First-principles data

* single Ru_Si defect 3.1 Å beneath the Si-terminated (111) surface of C54-TiSi2, axes a < b < c: rev-vdW-DF2 (remark: the clean surface is partly reconstructed) h_Ru above the clean-surface top atomic plane -3.00 angstrom, off-site displacement of Ru 0.23 angstrom, r(Ru–nearest Si) 2.52 angstrom, r(Ru–nearest Ti) 2.60 angstrom, net charge on ruthenium (Bader partitioning) -0.89 e, largest shift in a host atom's position 0.25 angstrom
* single ruthenium atom substituted into the rhodium lattice 5.2 Å beneath the (110) face: rev-vdW-DF2 h_Ru above the clean-surface top atomic plane -5.23 angstrom, off-site displacement of Ru 0.00 angstrom, r(Ru–nearest Rh) 2.62 angstrom, net charge on ruthenium (Bader partitioning) 0.23 e, largest shift in a host atom's position 0.02 angstrom
* substitutional Ru on one Al site 4.0 Å below the Al-terminated Al3Ta(110) surface: rev-vdW-DF2 h_Ru above the clean-surface top atomic plane -3.82 angstrom, off-site displacement of Ru 0.14 angstrom, r(Ru–nearest Ta) 2.63 angstrom, r(Ru–nearest Al) 2.75 angstrom, net charge on ruthenium (Bader partitioning) -1.75 e, largest shift in a host atom's position 0.07 angstrom